First-principles data

LDA on r²SCAN+rVV10 geometries run on 180° domain wall on the (100) plane in tetragonal PbTiO3, at +1% biaxial strain perpendicular to the polar axis (remark: not checked against measurements) finished: wall energy = 172.2 mJ/m²
PBEsol on r²SCAN+rVV10 geometries run on 180° domain wall on the (11-20) plane in wurtzite Al0.750Mg0.125Ti0.125N, a-plane (armchair) inversion domain boundary, one random occupation of 240 lattice sites (remark: not checked against measurements) finished: wall energy = 247 mJ/m², mean barrier for the wall to move one step, held flat = 197 mJ/m²
LDA on r²SCAN+rVV10 geometries run on 180° domain wall on the (100) plane of Pca2_1 Hf0.75Zr0.25O2, with the tetragonal pattern kept and the polar layers shifted by half a cell, cations ordered with one Zr in each 12-atom cell (remark: not checked against measurements) finished: wall energy = 496 mJ/m², barrier for the whole wall to move one step (with oxygen staying in its cation tetrahedron) = 17.7 mJ/m²
HSE06 on r²SCAN+rVV10 geometries run on 180° domain wall on the (21-30) plane in wurtzite ZnS, an IDB* broken by a kink at every 2.5 cells, which steps forward by shifting these kinks along, with both directions across the polar axis strained by +2% (remark: not checked against measurements) finished: wall energy = 132.2 mJ/m², barrier for the whole wall to move one step = 74.4 mJ/m²